Simulation summary

BaSrAgZn in Amm2, orthorhombic; r2SCAN meta-GGA; volume per atom: 34.1 Å^3/atom
Rb2(O2)Br2 in P-3m1, trigonal; r2SCAN+rVV10 shifted to the HSE06 gap; ordinary-ray index of refraction at a wavelength of 589 nm: 1.59; c-axis refractive index at 589 nm: 1.62